First-principles data

* NaBa<sub>4</sub>Nb<sub>3</sub>S<sub>12</sub> in P1: r2SCAN+rVV10 energy above competing phases 36 meV/atom
* Li3S in P63/m: r2SCAN meta-GGA energy above competing phases 112 meV/atom, states at Fermi level 0.07 per eV per atom